{"formula": "Y5As4Te", "sg": "C2/m", "xc": "r²SCAN+rVV10", "zz component of the Te electric-field-gradient tensor in its principal axis system [×10²¹ V/m²]": -2.07, "Te quadrupolar asymmetry parameter ηQ": 0.80}
{"formula": "YCdInS4 (yttrium cadmium indium sulfide)", "sg": "Imma", "xc": "r²SCAN", "m*h,b [m0]": 0.66, "hole effective mass along the a axis [m0]": 1.5, "hole eff. mass (c direction) [m0]": 1.6}